Computed values

| compound | space group | system | method | remark | electron affinity χ [eV] |
|---|---|---|---|---|---|
| Sc2O3 | R-3c | (0001) surface, 9.6 Å film | DFT (r2SCAN) | - | 3.8 |
| In2GaP2As | Imm2 | (010) surface, 6.1 Å film | DFT-PBEsol | - | 4.5 |
| WMoSO3 | - | ultrathin sheet | PBEsol+U | doubtful | 4.1 |
| strontium aluminum silicide (SrAl2Si2) | P-3m1, trigonal | (11-20) face, film thickness 10.4 Å | PBE+D3 | - | 3.5 |
| zinc zirconium oxide (ZnZrO3) | R3c, rhombohedral | (11-20) face, film thickness 10.6 Å | revPBE | - | 3.0 |
| SnGe2SeTe2 | P3m1, trigonal | (11-20) face, film thickness 4.2 Å | DFT (r2SCAN) | - | 3.9 |
| aluminum hydride (AlH3) | Pnnm, orthorhombic | (010) face, film thickness 7.3 Å | SCAN | doubtful: the cells may differ in a second way, such as a distortion that only some of them made, so their differences needn't come from the stated change | 4.2 |
| Cd2SSe | R-3m, rhombohedral | (11-20) face, film thickness 4.0 Å | optB86b-vdW | - | 4.5 |
| indium gallium phosphide (In2GaP3) | I-4m2, tetragonal | (100) face, film thickness 8.1 Å | PBE+D3(BJ) | - | 4.0 |
| rocksalt LiCl | Fm-3m, cubic | (001) face, film thickness 12.9 Å | hybrid DFT (HSE06) | - | 1.0 |
| AgP2BiS6 | - | ultrathin sheet | hybrid DFT (HSE06) | doubtful | 3.9 |
| tetragonal TlInSe2 | I4/mcm | (101) surface, 5.2 Å film | DFT (LDA) | - | 3.4 |
| lithium beryllium arsenide (LiBeAs) | P4/nmm, tetragonal | (100) face, film thickness 7.5 Å | AM05 | - | 2.8 |
| tin silicide (SnSi3) | P3m1, trigonal | (11-20) face, H-passivated thin film, t = 4.1 Å | HSE03 | - | 2.6 |
| indium gallium selenide (InGaSe2) | P-3m1, trigonal | ultrathin sheet, 2 layers thick | DFT (LDA) | - | 4.8 |
| magnesium lithium phosphide (MgLiP) | P-62m, hexagonal | (10-10) face, film thickness 17.0 Å | HSE06@PBE | - | 3.1 |